Simulation summary

Task: estimate the SevenNet-0 (machine-learned potential) result for Rb3SeO4F [P-43m].
Answer: longitudinal speed of sound in a polycrystal 3.351 km/s, transverse speed of sound in a polycrystal 1.781 km/s and elastic Debye temperature 211.1 K

Q: What does HISS give for GaInAs2O8 [Immm]?
A: The longitudinal speed of sound in a polycrystal is 7.781 km/s, the transverse speed of sound in a polycrystal is 4.298 km/s and the elastic Debye temperature is 661.4 K.

Q: What does DFT (PBEsol) give for SrAuGa2Sn [Imm2]?
A: The longitudinal speed of sound in a polycrystal is 3.407 km/s, the transverse speed of sound in a polycrystal is 1.651 km/s and the elastic Debye temperature is 195.2 K.

Q: What does DFT (PBEsol) give for Al2GaAsP2 [Cm]?
A: The longitudinal speed of sound in a polycrystal is 6.444 km/s, the transverse speed of sound in a polycrystal is 3.650 km/s and the elastic Debye temperature is 437.2 K.

Task: estimate the PET-OMat-S (machine-learned potential) result for InCuAuHf [F-43m].
Answer: longitudinal speed of sound in a polycrystal 3.581 km/s, transverse speed of sound in a polycrystal 1.547 km/s and elastic Debye temperature 198.3 K

Task: estimate the DFT (PBEsol) result for Zn2CdMgTe3S [Cm].
Answer: longitudinal speed of sound in a polycrystal 3.771 km/s, transverse speed of sound in a polycrystal 1.903 km/s and elastic Debye temperature 209.0 K

Q: What does DFT (PBEsol) give for GaIn4BP6 [C222]?
A: The longitudinal speed of sound in a polycrystal is 5.322 km/s, the transverse speed of sound in a polycrystal is 2.917 km/s and the elastic Debye temperature is 347.2 K.

Task: estimate the DFT (PBEsol) result for Sn6VTa5 [C2/m].
Answer: longitudinal speed of sound in a polycrystal 4.663 km/s, transverse speed of sound in a polycrystal 2.637 km/s and elastic Debye temperature 311.2 K

Task: estimate the SevenNet-l3i5 (machine-learned potential) result for InCo2Mg [Fm-3m].
Answer: longitudinal speed of sound in a polycrystal 4.578 km/s, transverse speed of sound in a polycrystal 1.960 km/s and elastic Debye temperature 270.1 K

Q: What does r2SCAN meta-GGA give for PdCo2Ni [P4mm]?
A: The longitudinal speed of sound in a polycrystal is 5.755 km/s, the transverse speed of sound in a polycrystal is 3.033 km/s and the elastic Debye temperature is 442.9 K.

Q: What does r2SCAN meta-GGA give for AuPdNb6 [Pm-3]?
A: The longitudinal speed of sound in a polycrystal is 5.371 km/s, the transverse speed of sound in a polycrystal is 2.691 km/s and the elastic Debye temperature is 346.1 K.

Q: What does PET-OMat-S (machine-learned potential) give for CoCu7 [Fm-3m] (remark: not the ground state)?
A: The longitudinal speed of sound in a polycrystal is 4.923 km/s, the transverse speed of sound in a polycrystal is 2.426 km/s and the elastic Debye temperature is 357.5 K.